Sr₅Te₂S₂Se [C2/m, #12] by DFT-LDA (remark: doubtful: it includes the strain energy of another functional's geometry) → energy of mixing from Sr5S4Se and Sr5Te4Se in the C2/m structure 29.97 meV/atom